Na4Li2MnO4 (P42/nmc); r2SCAN; largest spin moment on one atom: 4.420 μB